* reaction Ru(CH3)Cp(CO)2* → Ru(CH3)(CO)2* + (Cp)* on Ru(0001) precovered with 10.1 H per nm², A = 1.59 nm²: r²SCAN+rVV10//rev-vdW-DF2 (remark: the same calculation in rev-vdW-DF2 missed its lab check on clean surfaces' barriers; the search may have missed a lower arrangement of the layer; DFT didn't follow the whole path) activation barrier relative to the adsorbed reactant 0.86 eV, transition-state energy relative to the gas-phase reactant -2.11 eV
* the reaction Al(C2H5)(Cp)* → Al(C2H5)* + (Cp)* on Al-terminated NiAl(100): rev-vdW-DF2 (remark: this method missed its lab check; an adsorbate's ring lies on the surface, and has nearly left its metal) activation barrier relative to the adsorbed reactant 0.39 eV
* reaction Cu(dmap)* → Cu* + dmap* on Al/Cu-terminated η2-CuAl(001) (axes b < c < a), dmap: 1-dimethylamino-2-propoxide: rev-vdW-DF2 (remark: this method missed its lab check; the surface itself rearranges; DFT didn't follow the whole path) activation barrier relative to the adsorbed reactant 0.54 eV
* the reaction Co(iPr-dad)2* → Co(CH3CH(CH3)NCHCNCH(CH3)CH3)(iPr-dad)* + H* on Si-terminated CoSi2(111) precovered with 5.4 Cl per nm², 1.49 nm² cell, iPr-dad: 1,4-diisopropyl-1,4-diazabutadiene: RPBE//rev-vdW-DF2 (remark: the barrier may be too high, as the path starts above the reactants' lowest state; the reactant is unbound in this method, so this means little) activation barrier relative to the adsorbed reactant 1.08 eV
* reaction Ir(cyclo[CCH2CH2CHCHCH2CH2CH])(Cp)* → Ir(Cp)* + cyclo[CCH2CH2CHCHCH2CH2CH]* on Ir(211): RPBE//rev-vdW-DF2 (remark: the barrier may be far too high, as the path may not begin at the reactant's lowest pose) activation barrier relative to the adsorbed reactant 0.99 eV
* the reaction cyclo[CH(SiI2)CHCHCHCH]* → cyclo[CH(SiI)CHCHCHCH]* + I* on Si-terminated HfSi(210) (axes b < c < a): r²SCAN+rVV10//rev-vdW-DF2 (remark: the same calculation in rev-vdW-DF2 missed its lab check) activation barrier relative to the adsorbed reactant 0.02 eV
* reaction AlH3(N(CH3)3)* → AlH3* + N(CH3)3* on Al/Co-terminated CoAl(110) precovered with 17.6 Co per nm², A = 0.91 nm²: r²SCAN+rVV10//rev-vdW-DF2 (remark: the same calculation in rev-vdW-DF2 missed its lab check on clean surfaces' barriers; the energy of spin polarization is rev-vdW-DF2's; an adsorbed state may be short-lived; it may split as it lands; the barrier may be far too high, as the path may not begin at the reactant's lowest pose; the path may rise further; only an estimate, as no saddle converged; the slab's lower magnetic state isn't used; further bonds break past the saddle) activation barrier relative to the adsorbed reactant 3.60 eV
* reaction Rh(MeCp)(chd)* → Rh(chd)* + (MeCp)* on Rh(111) precovered with 10.2 H per nm², 1.57 nm² cell, chd: 1,3-cyclohexadiene: r²SCAN+rVV10//rev-vdW-DF2 (remark: the same calculation in rev-vdW-DF2 missed its lab check on clean surfaces' barriers; the path may rise further; only an estimate, as no saddle converged; the slab's lower magnetic state isn't used) activation barrier relative to the adsorbed reactant 0.51 eV
* Cp abstraction from adsorbed AlCpCl2, giving adsorbed AlCl2 and adsorbed Cp, on Al/Ir-terminated IrAl(110): optB88-vdW//rev-vdW-DF2 (remark: the same calculation in rev-vdW-DF2 missed its lab check; an adsorbate's ring lies on the surface, and has nearly left its metal) activation barrier relative to the adsorbed reactant 0.81 eV
* surface reaction MoOCl4_ad → MoOCl3_ad + Cl_ad on Si-terminated Mo3Si(110) in the presence of 5.2 coadsorbed I per nm², A = 1.35 nm²: r²SCAN+rVV10//rev-vdW-DF2 (remark: the same calculation in rev-vdW-DF2 missed its lab check on clean surfaces' barriers; only an estimate, as no saddle converged) activation barrier relative to the adsorbed reactant 0.50 eV
* TiCl4(ads) → TiCl3(ads) + Cl(ads) on Ti5Si3(0001) with mixed Si/Ti termination: RPBE//rev-vdW-DF2 (remark: the program warned about an electronic state; it probably has a faster way to split) activation barrier relative to the adsorbed reactant 0.12 eV, transition-state energy relative to the gas-phase reactant -1.26 eV
* surface reaction CH3CHCH2N(CH3)CH3_ads → CH3N(CH3)CH2CHCH2_ads + H_ads on NiSi(010) terminated by both Ni and Si atoms (axis convention b < a < c): RPBE//rev-vdW-DF2 activation barrier relative to the adsorbed reactant 1.61 eV
* elementary step *C2H5 → *CH3CH + *H on the Si/Ti-terminated (131) facet of TiSi2 (C54 structure, a < b < c): optB88-vdW//rev-vdW-DF2 (remark: the same calculation in rev-vdW-DF2 missed its lab check) activation barrier relative to the adsorbed reactant 0.73 eV
* reaction MoCp2Cl2* → Mo(cyclo[CCHCHCHCH])CpCl2* + H* on Mo(110) precovered with 9.1 CO per nm², A = 1.75 nm²: optB88-vdW//rev-vdW-DF2 (remark: the same calculation in rev-vdW-DF2 missed its lab check on clean surfaces' barriers; an adsorbed state may be short-lived) activation barrier relative to the adsorbed reactant 1.30 eV
* CO2(ads) → CO(ads) + O(ads) on RuAl(110) with mixed Al/Ru termination: rev-vdW-DF2 (remark: this method missed its lab check) activation barrier relative to the adsorbed reactant 0.11 eV, transition-state energy relative to the gas-phase reactant -0.54 eV
* elementary step CHCCHCCF2* → CCCHCCF2* + H* on the Al/Cu-terminated θ-CuAl2(101) surface: r²SCAN+rVV10//rev-vdW-DF2 (remark: the same calculation in rev-vdW-DF2 missed its lab check; the surface itself rearranges) activation barrier relative to the adsorbed reactant 1.18 eV, transition-state energy relative to the gas-phase reactant -2.21 eV
* elementary step SiH2I2* → SiHI2* + H* on the Cl-precovered (8.9 per nm²) Si-terminated IrSi(011) surface, axes b < a < c, A = 1.57 nm²: rev-vdW-DF2 (remark: this method missed its lab check on clean surfaces' barriers; it may split as it lands; only an estimate, as no saddle converged) activation barrier relative to the adsorbed reactant 0.91 eV
* Al(CH3CH(CH2)CH3)Cl(ads) → AlCl(ads) + CH3CH(CH2)CH3(ads) on D0₂₃ ZrAl3(110) (Al-terminated): optB88-vdW//rev-vdW-DF2 (remark: the same calculation in rev-vdW-DF2 missed its lab check) activation barrier relative to the adsorbed reactant 0.59 eV
* reaction Sc(CH3C(O)CHC(CH2)O)* → Sc* + CH3C(O)CHC(CH2)O* on Sc/Si-terminated ScSi(010) (axes c < a < b): rev-vdW-DF2 (remark: this method missed its lab check; the saddle has no imaginary mode on a rigid slab) activation barrier relative to the adsorbed reactant 1.90 eV
* SiH2I_ads → SiH2_ads + I_ads on silicon-terminated Mo5Si3(110): optB88-vdW//rev-vdW-DF2 (remark: the same calculation in rev-vdW-DF2 missed its lab check) activation barrier relative to the adsorbed reactant 0.44 eV
* surface reaction SiH2I2_ad → SiH2I_ad + I_ad on Si-terminated NbSi2(10-12) in the presence of 9.1 coadsorbed Cl per nm², A = 1.53 nm²: rev-vdW-DF2 (remark: this method missed its lab check on clean surfaces' barriers; the surface itself rearranges; the layer rearranges into a lower form than its reference; it may split as it lands; the layer has a lower arrangement that the search missed; counts from the reactant's rearranged layer; the top may be too high, as its layer is in a higher form than the reactant's; the search may have missed a lower arrangement of the layer; may include a further rebuilding of the surface) activation barrier relative to the adsorbed reactant 2.71 eV
* Al(CH3)Cl_ads → Al(CH3)_ads + Cl_ads on aluminum-terminated Ni2Al3(10-11): rev-vdW-DF2 (remark: this method missed its lab check) activation barrier relative to the adsorbed reactant 0.03 eV
* HfF2(ads) → HfF(ads) + F(ads) on HfN(100) with mixed Hf/N termination: optB88-vdW//rev-vdW-DF2 (remark: the same calculation in rev-vdW-DF2 missed its lab check) activation barrier relative to the adsorbed reactant 1.73 eV
* reaction MoBr* → Mo* + Br* on Mo/Si-terminated tetragonal MoSi2(110): rev-vdW-DF2 (remark: this method missed its lab check; the saddle has no imaginary mode on a rigid slab) activation barrier relative to the adsorbed reactant 0.83 eV
* the reaction Si3H8* → SiH3SiHSiH3* + H* on Si-terminated PtSi(011) (axes b < a < c) precovered with 3.8 CH2CHCH2 per nm², 1.58 nm² cell: rev-vdW-DF2 (remark: this method missed its lab check on clean surfaces' barriers) activation barrier relative to the adsorbed reactant 1.19 eV, reverse Ea relative to isolated adsorbed products 1.68 eV, transition-state energy relative to the gas-phase reactant 0.71 eV, ΔETS relative to the clean surface (gas-phase reference for both) 1.04 eV
* reaction ScCp2Cl* → ScCp2* + Cl* on Al/Sc-terminated Al3Sc(111) precovered with 2.5 (Cp) per nm², A = 2.03 nm²: r²SCAN+rVV10//rev-vdW-DF2 (remark: the same calculation in rev-vdW-DF2 missed its lab check on clean surfaces' barriers; an adsorbed state may be short-lived; the surface itself rearranges) activation barrier relative to the adsorbed reactant 0.84 eV
* dissociation of adsorbed Si3H8 into SiH3SiHSiH3* and H* on the Co/Si-terminated (100) surface of CoSi at a Cp precoverage of 1.9 nm⁻², A = 1.56 nm²: rev-vdW-DF2 (remark: this method missed its lab check on clean surfaces' barriers; an adsorbate has partly split; an adsorbed state may be short-lived; it may split as it lands) activation barrier relative to the adsorbed reactant 0.32 eV